Calculated properties

| Crystal | Space group | Case | Theory | Remark | ΔV/V0 [%] |
|---|---|---|---|---|---|
| alpha-MgH2 | P42/mnm | at 16 GPa | GGA-PBE | - | -19.93 |
| KNaFeF4 | I4mm | at 9 GPa | GGA-PBEsol | - | -12.79 |
| Rb2Sn2H5Br | P4/mmm | at 1 GPa | GGA-PBE | - | -5.565 |
| tetragonal Sn2BiNaO6 | P4mm | at 1.5 GPa | r²SCAN | - | -1.000 |
| trigonal Sn4Cu2AuCo | P3m1 | at 1.5 GPa | GGA-PBE | - | -1.643 |
| alpha-Si3N4 | P31c | at 3 GPa | GGA-PBE | - | -1.325 |
| hexagonal V2PbBaSe6 | P-6m2 | at 4 GPa | GGA-PBE | - | -7.749 |
| rhombohedral Ni2Co2RuSi10 | R3m | at 1.5 GPa | GGA-PBEsol | - | -0.809 |
| tetragonal PbSnSr2O6 | P4/mmm | at 6 GPa | GGA-PBE | - | -4.313 |
| trigonal GaBiSe2Te | P3m1 | at 1 GPa | r2SCAN+D3(BJ) | - | -2.714 |
| tetragonal PbCdS2 | P4/mmm | at 6 GPa | GGA-PBE | - | -8.239 |
| tetragonal NbRuSr2O6 | P4/mmm | at 3 GPa | GGA-PBEsol | - | -1.512 |
| rhombohedral Si5C3Ge2 | R3m | at 1.5 GPa | GGA-PBEsol | - | -1.604 |
| WMoO6 | P4/mmm | at 2.5 GPa | r²SCAN | - | -1.006 |
| tetragonal AlScLa2O6 | P4/mmm | at 10 GPa | GGA-PBEsol | - | -4.658 |
| tetragonal TiZrHf2S8 | P-42m | at 7.5 GPa | LDA | - | -5.678 |
| HfSnSe4 | P-4m2 | at 2 GPa | GGA-PBEsol | - | -2.824 |
| tetragonal SnZrS4 | P-4m2 | at 4 GPa | GGA-PBEsol | - | -4.536 |
| trigonal Bi2SbS3 | P-3m1 | at 1.5 GPa | LDA | - | -2.231 |
| Ruddlesden-Popper ZrSr2O4 | I4/mmm | at 4 GPa | GGA-PBEsol | - | -2.884 |
| rhombohedral ZrSi4C3Ge2 | R3m | at 9 GPa | GGA-PBEsol | doubtful: the cells may differ in a second way, such as a distortion that only some of them made, so their differences needn't come from the stated change | -6.583 |
| Ti3Nb2N5 | R-3m | at 12 GPa | LDA | - | -3.327 |
| hexagonal Pd4GeTi | P-6m2 | at 9 GPa | GGA-PBEsol | - | -4.265 |
| trigonal MoSiC2 | P3m1 | at 4 GPa | GGA-PBEsol | - | -1.686 |